Calculated properties

Within binary-encounter-Bethe (BEB) theory on G0W0 levels//ωB97X-D3(BJ), gaseous Te(NEt2)(OH) (name: (diethylamido)(hydroxo)tellurium) (remark: not checked against measurements) is found to have a total ionisation cross section σ_ion for 50 eV electrons of 20.7 Å², a total ionisation cross section σ_ion for 70 eV electrons of 21.7 Å², a total ionisation cross section σ_ion for 100 eV electrons of 20.9 Å², a total ionisation cross section σ_ion for 200 eV electrons of 16.3 Å², a total ionisation cross section σ_ion for 500 eV electrons of 9.49 Å² and a total ionisation cross section σ_ion for 1000 eV electrons of 5.73 Å². Within PW6B95-D3(BJ)//ωB97X-D3(BJ), the gas-phase insertion RhH(CO)4 + SiCl2 → Rh(SiHCl2)(CO)4 (remark: the same calculation in ωB97M-V missed its lab check on activation energies) is found to have an enthalpic barrier at 298 K from infinitely separated reactants along the singlet reaction path of 47.9 kJ/mol. A B substitutional on P in B3 aluminum monophosphide was studied in DD-RSH-CAM, where its E(+/0) - E_VBM equals 0.26 eV and its E_CBM - E(+/0) equals 2.23 eV. Within r2SCAN on HSE06 geometries, a pair made of a Mg substitutional on Ti and a Mg substitutional on Ti in rutile (titanium(IV) oxide) (charge -1, spin 1/2, about C1 symmetry, nucleus: O with 3 Ti at 1.91 to 2.05 Å, 2.94 Å from the atom with the most spin) (remark: this charge is never the stable one; in a test radical the isotropic part was over 25% off the all-electron value) is found to have an a_iso(¹⁷O) of -5.96 MHz and a ¹⁷O dipolar hyperfine coupling T (A∥ = a_iso + 2T) of -6.31 MHz. Within rev-vdW-DF2, AlH3(N(CH3)3) adsorbed on Mo(110) precovered with 2.3 acac per nm² (1.75 nm² cell, acac: acetylacetonate) (remark: it may split as it lands; the layer has a lower arrangement that the search missed) is found to have a Bader net charge Q_ads of 0.00 e, a work function change upon adsorption, ΔΦ of -0.83 eV and a highest harmonic vibrational frequency of the adsorbate of 3062 cm^-1. Within r2SCAN+rVV10 on rescaled PBEsol geometries, the (3 0 1) surface plane of wolfram (#229) (non-reconstructed, misoriented from the (100) plane) (remark: not checked against measurements) is found to have an E_surf of 4.43 J/m^2. Measurements on W (Im-3m) find a mean surface energy of 2.9 J/m² (crystal-vapor). A surface Hf atom (bonded to 3 O and 4 F, and to Cl of the adsorbate; 2.7 Å below the adsorbate-free surface's top heavy atom) beside intact adsorbed HCl on amorphous HfO₂ with 6.7 F atoms/nm² (adsorbate coverage of 0.84 per nm²) was studied in r2SCAN+rVV10 (remark: one small patch, and a learned potential made the glass; the surface is metastable, as it has a lower form; at best metastable, as a reacted form is lower), where its shortest Hf-O bond distance equals 1.98 angstrom, its Hf-O bond length (max) equals 2.04 angstrom, its shortest Hf-F bond distance equals 2.18 angstrom, its Hf-F bond length (max) equals 2.56 angstrom and its Hf–Cl bond length to the adsorbate equals 2.84 angstrom. Within r2SCAN, a pair made of a Cd substitutional on Ga and a S substitutional on N in wurtzite gallium mononitride (charge state 0) (remark: such values missed their lab check, which had only other elements) is found to have an initial-state Ga 2p core-level binding-energy shift relative to the perfect crystal, averaged over 3 atoms 2.8 Å from the defect center of 0.46 eV, an initial-state Ga 2p core-level binding energy shift relative to the pristine crystal for an atom 3.3 Å from the defect center of -0.16 eV, an initial-state Ga 2p core-level binding-energy shift relative to the perfect crystal, averaged over 2 atoms 3.8 Å from the defect center of -0.14 eV and an initial-state Ga 2p core-level binding-energy shift relative to the perfect crystal, averaged over 2 atoms 4.0 Å from the defect center of -0.15 eV. Within RPBE on r2SCAN geometries, an extra Zr atom in amorphous Hf41Si11N48 (relaxed from the largest voids, mean over sites) (remark: the same calculation in r2SCAN missed its lab check; a learned potential made the glass; some hops end in hardly any well; single hops understate the barrier to diffusion) is found to have a minimum migration energy for one hop of 1.28 eV and a saddle-point solution energy of the lowest-barrier hop vs. bulk Zr of 1.44 eV. the gas-phase reaction Al(CH₃)(NH₂)Cl + NH₃ → Al(NH₂)₂Cl + CH₄ was studied in ωB97X-D3(BJ), where its ΔS‡ (298 K, 1 bar, singlet path, vs. separated reactants) equals -145.4 J/(mol K) and its zero-point energy of the singlet transition state relative to the separated reactants equals -4.0 kJ/mol. gaseous ScH(NMe2)2 (name: bis(dimethylamido)hydridoscandium) was studied in binary-encounter-Bethe (BEB) theory on Hartree-Fock orbitals with an ωB97M-V threshold (remark: not checked against measurements), where its total ionisation cross section σ_ion for 8 eV electrons equals 0.000495 Å², its total ionisation cross section σ_ion for 10 eV electrons equals 0.508 Å², its total ionisation cross section σ_ion for 12 eV electrons equals 1.50 Å², its total ionisation cross section σ_ion for 15 eV electrons equals 3.46 Å², its total ionisation cross section σ_ion for 20 eV electrons equals 7.64 Å² and its total ionisation cross section σ_ion for 30 eV electrons equals 13.7 Å². Randomly distributed Ni vacancies in trinickel aluminide (#221) (defect concentration 4% on the Ni sublattice, 2.9 per 100 sites overall, FM starting configuration) was studied in PBEsol, where its shortest Al–Al distance equals 3.27 angstrom, its minimum Al–Ni nearest-neighbor distance equals 2.41 angstrom and its shortest Ni–Ni distance equals 2.43 angstrom. a slab of Pca2_1 Hf₀.₅Zr₀.₅O₂(111) in contact on both sides with the (111) surface of short-circuited iridium electrodes (6 cation planes thick, ordered alloy, fcc Ir strained to fit the film, abrupt single-domain model, polarization counted from cubic fluorite, with 1/2 N added for each outermost cation at its top interface, polarized away from the top interface, at the interface that the polarization points away from) was studied in r2SCAN+rVV10 (remark: not checked against measurements), where its interfacial separation (outermost film cations to first electrode plane) equals 3.33 angstrom, its vertical buckling in the electrode's terminating layer at the interface equals 0.41 angstrom, its area-normalized Bader charge of the adjacent half-electrode equals 3.96 e/nm², its average atoms-in-molecules (AIM) charge q(N) of the film's outermost nitrogen equals -0.88 e, its average atoms-in-molecules (AIM) charge q(O) of the film's outermost oxygen equals -1.22 e and its maximum protrusion of film nitrogen beyond the film's outermost cations equals 2.22 angstrom. O vacancy in amorphous In–La–O with a cation ratio In:La of 5:1 (mean value for 3 oxygen sites, each 4-fold coordinated by indium) was studied in HSE06 (remark: a learned potential made the glass; not checked against measurements), where its minimum activation energy for a single vacancy jump, charge state +2 equals 0.57 eV. A Ga atom (with a share of the trapped electrons; neighbours O at 1.92, 1.93, 1.97 and 2.11 Å; nearest metal Ga at 2.50 Å; 1.78 Å from the defect) at an O vacancy holding one H (charge -1; as H on metal; the missing O was bonded to 3 Ga; nearest metals Ga at 1.8 Å, Ga at 1.8 Å, Ga at 2.0 Å, Ga at 3.3 Å and Ga at 3.6 Å) in a-In-Ga-O (cation ratio In:Ga = 1:5) was studied in r2SCAN ΔSCF (remark: not checked against measurements; a learned potential made the glass; metals trap two of the electrons, and in HSE06 such forms are almost never as stable as charge +1; without the cell's charged background, about 0.2 eV higher per unit of positive charge), where its Ga 2p core-level binding energy shift relative to the Ga average in the defect-free film equals -0.85 eV. Within r2SCAN on r2SCAN+rVV10 geometries, a surface Ge atom (bonded to 3 Ge, and to C of the adsorbate; 0.5 Å below the adsorbate-free surface's top heavy atom) beside intact adsorbed MgCp2 on clean Ge(100)-p(2×2) surface with asymmetric dimers (adsorbate coverage of 0.78 per nm²) (remark: partly dissociated, with a bond stretched by over 18%) is found to have a ground-state Bader charge of Ge of 0.26 e and a Bader atomic charge q(Ge) in the core-hole final state, hole charge counted of -0.03 e. Within r2SCAN+rVV10 on r2SCAN geometries, an Mo atom inserted into amorphous ZrO₂ (EF halfway between the valence and conduction band edges) (remark: not checked against measurements; a learned potential made the glass) is found to have a most stable charge state of 4 e. α-Ga2O3 (R-3c) with Zr on 3.12% of the Ga sites (1.3×10²¹ cm⁻³) (periodic array of neutral dopants, at the undoped r2SCAN lattice, no spin-orbit coupling) was studied in r2SCAN (remark: the same calculation in HSE06 missed its lab check), where its c-axis electron conductivity mass of the pristine host under equivalent rigid-band n-type doping equals 0.454 m0 and its conductivity effective mass perpendicular to c (pristine host, rigid-band model, same electron density) equals 0.431 m0. a single In adatom at a type-A step edge (square microfacet) of Al(111) was studied in transition-state theory on r2SCAN+rVV10 (remark: this method missed its lab check on barriers; the prefactor is assumed, and may be tenfold off), where its per-path rate constant for interlayer exchange down the step at 25 °C equals 4.4e+08 s⁻¹, its per-path rate constant for interlayer exchange down the step at 100 °C equals 2.1e+09 s⁻¹, its per-path rate constant for interlayer exchange down the step at 250 °C equals 1.2e+10 s⁻¹ and its per-path rate constant for interlayer exchange down the step at 400 °C equals 3.2e+10 s⁻¹. Within r2SCAN-D4//ωB97X-D3(BJ), the product complex of the gas-phase protolysis Co(acac)2 + HI → Co(acac)I + Hacac (quartet; Hacac: acetylacetone (enol), acac: acetylacetonate) (remark: not checked against measurements) is found to have an enthalpy at 298 K with respect to the infinitely separated reactants of -70.8 kJ/mol. an extra Ti atom in hydrogenated amorphous silicon carbonitride (SiCN:H) with 21% H (charge +3, mean over cells' lowest sites) was studied in r2SCAN (remark: the glass is a bond-switching model; the guest binds to a flaw of the glass in some cells), where its q_Bader(Ti) equals 1.74 e and its total magnetization equals 1 Bohr magnetons. Within PBEsol, a single Si adatom on Ir(110) (remark: not checked against measurements) is found to have an E_ads (vs. isolated atom, negative = bound) of -7.151 eV. Within r2SCAN+rVV10 on rev-vdW-DF2 geometries, an ordered monolayer of the thiol C8H18S (R-SH → RS* + H*, R = octyl, H* on a surface anion) on bare tetragonal SrTiO3(001), TiO2-ended (4.95 molecules per nm², 3 per cell) (remark: not checked against measurements; protons moved, so the layer isn't quite the equation's product) is found to have a monolayer formation energy per molecule from the uncoated substrate and the vapor (negative values favorable) of -1.78 eV. IrF₆(ads) → IrF₅(ads) + F(ads) over F-precovered (9.8 per nm²) Al/Ir-terminated IrAl(110) (A = 1.02 nm²) was studied in rev-vdW-DF2 (remark: the layer has a lower arrangement that the search missed; the saddle has no imaginary mode on a rigid slab; the surface itself rearranges; the layer rearranges into a lower form than its reference; the search may have missed a lower arrangement of the layer; may include a further rebuilding of the surface), where its TS Ir···F distance (bond cleavage) equals 2.51 angstrom, its q_Bader(ads) at the TS equals -2.32 e and its ΔE_ZPE‡ for the forward reaction equals -0.01 eV.